Calculated properties

| Crystal | Space group | Functional | Remark | Result |
|---|---|---|---|---|
| TiW7 | No. 229 | r²SCAN | - | Ep,mid/Ep,max of the three principal plasma energies 1; flat-surface solar absorptance 37 %; T_vis (daylight, 10 nm thick film) 19 %; LSPR quality factor −ε′/ε″ (λ = 633 nm) 0.13; optical reflectivity at a wavelength of 633 nm 60 %; reflectance contrast between polarisations at 633 nm 0 points |
| Ge16In4MgNa12Zn12 | No. 217 | r²SCAN | - | Ep,mid/Ep,max of the three principal plasma energies 1; flat-surface solar absorptance 43 %; T_vis (daylight, 10 nm thick film) 27 %; LSPR quality factor −ε′/ε″ (λ = 633 nm) 0.19; optical reflectivity at a wavelength of 633 nm 58 %; reflectance contrast between polarisations at 633 nm 0 points |
| MnV | No. 221 | r²SCAN | - | Ep,mid/Ep,max of the three principal plasma energies 1; flat-surface solar absorptance 46 %; T_vis (daylight, 10 nm thick film) 25 %; LSPR quality factor −ε′/ε″ (λ = 633 nm) 0.00; optical reflectivity at a wavelength of 633 nm 47 %; reflectance contrast between polarisations at 633 nm 0 points |
| Cu5Li2Zn5 | No. 156 | r²SCAN | - | Ep,mid/Ep,max of the three principal plasma energies 1; flat-surface solar absorptance 16 %; T_vis (daylight, 10 nm thick film) 54 %; LSPR quality factor −ε′/ε″ (λ = 532 nm) 4.31; optical reflectivity at a wavelength of 532 nm 88 %; reflectance contrast between polarisations at 532 nm 2 points |
| Ba3NTe | No. 194 | r2SCAN+rVV10 | - | Ep,mid/Ep,max of the three principal plasma energies 1; flat-surface solar absorptance 70 %; T_vis (daylight, 200 nm thick film) 6 %; LSPR quality factor −ε′/ε″ (λ = 555 nm) 0.00; optical reflectivity at a wavelength of 555 nm 21 %; reflectance contrast between polarisations at 555 nm 8 points |
| ThCr2Si2-type As2LaNi2 | - | r²SCAN | - | Ep,mid/Ep,max of the three principal plasma energies 0.88; flat-surface solar absorptance 45 %; T_vis (daylight, 10 nm thick film) 37 %; LSPR quality factor −ε′/ε″ (λ = 633 nm) 0.05; optical reflectivity at a wavelength of 633 nm 53 %; reflectance contrast between polarisations at 633 nm 24 points |
| AlCuPd2Zn2 | No. 19 | r²SCAN | - | Ep,mid/Ep,max of the three principal plasma energies 0.96; flat-surface solar absorptance 32 %; T_vis (daylight, 10 nm thick film) 32 %; LSPR quality factor −ε′/ε″ (λ = 800 nm) 0.96; optical reflectivity at a wavelength of 800 nm 72 %; reflectance contrast between polarisations at 800 nm 27 points |
| NdPrTe2 | No. 123 | r2SCAN+rVV10 | - | Ep,mid/Ep,max of the three principal plasma energies 1; flat-surface solar absorptance 42 %; LSPR quality factor −ε′/ε″ (λ = 800 nm) 3.11; optical reflectivity at a wavelength of 800 nm 82 %; reflectance contrast between polarisations at 800 nm 0 points |
| I2SeY2 | No. 164 | r2SCAN+rVV10 | - | Ep,mid/Ep,max of the three principal plasma energies 1; flat-surface solar absorptance 55 %; T_vis (daylight, 200 nm thick film) 0.00 %; LSPR quality factor −ε′/ε″ (λ = 555 nm) 0.00; optical reflectivity at a wavelength of 555 nm 24 %; reflectance contrast between polarisations at 555 nm 27 points |
| CaMg2Rh | No. 62 | r²SCAN | - | Ep,mid/Ep,max of the three principal plasma energies 0.82; flat-surface solar absorptance 35 %; T_vis (daylight, 10 nm thick film) 33 %; LSPR quality factor −ε′/ε″ (λ = 633 nm) 0.49; optical reflectivity at a wavelength of 633 nm 59 %; reflectance contrast between polarisations at 633 nm 10 points |
| Be12SiB6 | Pmm2 | r²SCAN | - | Ep,mid/Ep,max of the three principal plasma energies 1; flat-surface solar absorptance 52 %; T_vis (daylight, 10 nm thick film) 59 %; LSPR quality factor −ε′/ε″ (λ = 633 nm) 0.16; optical reflectivity at a wavelength of 633 nm 37 %; reflectance contrast between polarisations at 633 nm 21 points |
| AlNZr3 | No. 63 | r²SCAN | - | Ep,mid/Ep,max of the three principal plasma energies 0.58; flat-surface solar absorptance 48 %; T_vis (daylight, 10 nm thick film) 26 %; LSPR quality factor −ε′/ε″ (λ = 633 nm) 0.00; optical reflectivity at a wavelength of 633 nm 50 %; reflectance contrast between polarisations at 633 nm 5 points |
| PtAlO2 | R-3m | r²SCAN | - | Ep,mid/Ep,max of the three principal plasma energies 1; flat-surface solar absorptance 53 %; T_vis (daylight, 10 nm thick film) 66 %; LSPR quality factor −ε′/ε″ (λ = 633 nm) 0.06; optical reflectivity at a wavelength of 633 nm 40 %; reflectance contrast between polarisations at 633 nm 32 points |
| Sc2SnSe6 | P-31m | r2SCAN+rVV10 | - | Ep,mid/Ep,max of the three principal plasma energies 0.93; flat-surface solar absorptance 64 %; T_vis (daylight, 200 nm thick film) 1 %; LSPR quality factor −ε′/ε″ (λ = 555 nm) 0.00; optical reflectivity at a wavelength of 555 nm 26 %; reflectance contrast between polarisations at 555 nm 1 points |
| Na5Ge3 | P63/mcm | r²SCAN | - | Ep,mid/Ep,max of the three principal plasma energies 0.32; flat-surface solar absorptance 49 %; T_vis (daylight, 10 nm thick film) 57 %; LSPR quality factor −ε′/ε″ (λ = 532 nm) 0.00; optical reflectivity at a wavelength of 532 nm 39 %; reflectance contrast between polarisations at 532 nm 39 points |
| Li3Mg3PPd3Si2 | No. 44 | r²SCAN | - | Ep,mid/Ep,max of the three principal plasma energies 0.92; flat-surface solar absorptance 50 %; T_vis (daylight, 10 nm thick film) 56 %; LSPR quality factor −ε′/ε″ (λ = 633 nm) 0.00; optical reflectivity at a wavelength of 633 nm 21 %; reflectance contrast between polarisations at 633 nm 4 points |
| IrLaSr4 | No. 87 | r²SCAN | - | Ep,mid/Ep,max of the three principal plasma energies 1; flat-surface solar absorptance 42 %; T_vis (daylight, 10 nm thick film) 46 %; LSPR quality factor −ε′/ε″ (λ = 633 nm) 0.35; optical reflectivity at a wavelength of 633 nm 58 %; reflectance contrast between polarisations at 633 nm 15 points |
| Al2Mo2Nb3Tc | No. 5 | r²SCAN | - | Ep,mid/Ep,max of the three principal plasma energies 0.99; flat-surface solar absorptance 39 %; T_vis (daylight, 10 nm thick film) 16 %; LSPR quality factor −ε′/ε″ (λ = 633 nm) 0.00; optical reflectivity at a wavelength of 633 nm 57 %; reflectance contrast between polarisations at 633 nm 3 points |
| Na4RuSi | No. 129 | r²SCAN | - | Ep,mid/Ep,max of the three principal plasma energies 1; flat-surface solar absorptance 30 %; T_vis (daylight, 10 nm thick film) 70 %; LSPR quality factor −ε′/ε″ (λ = 633 nm) 2.02; optical reflectivity at a wavelength of 633 nm 70 %; reflectance contrast between polarisations at 633 nm 13 points |
| Al8CoCu7Ga8 | No. 216 | r²SCAN | - | Ep,mid/Ep,max of the three principal plasma energies 1; flat-surface solar absorptance 28 %; T_vis (daylight, 10 nm thick film) 31 %; LSPR quality factor −ε′/ε″ (λ = 633 nm) 0.46; optical reflectivity at a wavelength of 633 nm 57 %; reflectance contrast between polarisations at 633 nm 0 points |
| NaSe2Zr | No. 141 | r²SCAN | - | Ep,mid/Ep,max of the three principal plasma energies 1; flat-surface solar absorptance 65 %; T_vis (daylight, 200 nm thick film) 4 %; LSPR quality factor −ε′/ε″ (λ = 555 nm) 0.00; optical reflectivity at a wavelength of 555 nm 18 %; reflectance contrast between polarisations at 555 nm 5 points |
| Zr2CN | R-3m | r²SCAN | - | Ep,mid/Ep,max of the three principal plasma energies 1; flat-surface solar absorptance 42 %; T_vis (daylight, 10 nm thick film) 71 %; LSPR quality factor −ε′/ε″ (λ = 633 nm) 0.44; optical reflectivity at a wavelength of 633 nm 38 %; reflectance contrast between polarisations at 633 nm 5 points |
| rhodium monotelluride (RhTe) | No. 166 | r²SCAN | - | Ep,mid/Ep,max of the three principal plasma energies 1; flat-surface solar absorptance 39 %; LSPR quality factor −ε′/ε″ (λ = 1064 nm) 0.00; optical reflectivity at a wavelength of 1064 nm 54 %; reflectance contrast between polarisations at 1064 nm 6 points |
| As3Ca5 | No. 193 | r²SCAN | only rough, in a semimetal | Ep,mid/Ep,max of the three principal plasma energies 0.47 |
| CuSSe | No. 198 | r²SCAN | - | Ep,mid/Ep,max of the three principal plasma energies 1; T_vis (daylight, 10 nm thick film) 66 %; LSPR quality factor −ε′/ε″ (λ = 633 nm) 0.00; optical reflectivity at a wavelength of 633 nm 11 %; reflectance contrast between polarisations at 633 nm 0 points; a* − b* 9.0 |
| MgNi4Zr | No. 216 | r²SCAN | - | Ep,mid/Ep,max of the three principal plasma energies 1; flat-surface solar absorptance 37 %; T_vis (daylight, 10 nm thick film) 28 %; LSPR quality factor −ε′/ε″ (λ = 633 nm) 0.43; optical reflectivity at a wavelength of 633 nm 60 %; reflectance contrast between polarisations at 633 nm 0 points |
| Sc3Sb2S | P-3m1 | r2SCAN+rVV10 | - | Ep,mid/Ep,max of the three principal plasma energies 1; flat-surface solar absorptance 55 %; T_vis (daylight, 10 nm thick film) 33 %; LSPR quality factor −ε′/ε″ (λ = 1550 nm) 0.25; optical reflectivity at a wavelength of 1550 nm 64 %; reflectance contrast between polarisations at 1550 nm 4 points |
| Co2Ti13 | No. 2 | r²SCAN | - | Ep,mid/Ep,max of the three principal plasma energies 0.91; flat-surface solar absorptance 39 %; T_vis (daylight, 200 nm thick film) 0.00 %; LSPR quality factor −ε′/ε″ (λ = 555 nm) 0.07; optical reflectivity at a wavelength of 555 nm 57 %; reflectance contrast between polarisations at 555 nm 5 points |
| Al5Mg | No. 63 | r²SCAN | - | Ep,mid/Ep,max of the three principal plasma energies 0.97; flat-surface solar absorptance 8 %; T_vis (daylight, 10 nm thick film) 10 %; LSPR quality factor −ε′/ε″ (λ = 633 nm) 3.09; optical reflectivity at a wavelength of 633 nm 92 %; reflectance contrast between polarisations at 633 nm 1 points |
| Ba3Ge2La2S4 | No. 166 | r2SCAN+rVV10 | - | Ep,mid/Ep,max of the three principal plasma energies 1; flat-surface solar absorptance 65 %; T_vis (daylight, 200 nm thick film) 0.00 %; LSPR quality factor −ε′/ε″ (λ = 555 nm) 0.00; optical reflectivity at a wavelength of 555 nm 23 %; reflectance contrast between polarisations at 555 nm 7 points |
| AsIn14La | No. 123 | r2SCAN+rVV10 | - | Ep,mid/Ep,max of the three principal plasma energies 1; flat-surface solar absorptance 13 %; T_vis (daylight, 10 nm thick film) 16 %; LSPR quality factor −ε′/ε″ (λ = 532 nm) 2.40; optical reflectivity at a wavelength of 532 nm 87 %; reflectance contrast between polarisations at 532 nm 1 points |
| Al14GeTa2Zn3 | No. 129 | r²SCAN | - | Ep,mid/Ep,max of the three principal plasma energies 1; flat-surface solar absorptance 22 %; T_vis (daylight, 10 nm thick film) 13 %; LSPR quality factor −ε′/ε″ (λ = 633 nm) 0.79; optical reflectivity at a wavelength of 633 nm 75 %; reflectance contrast between polarisations at 633 nm 10 points |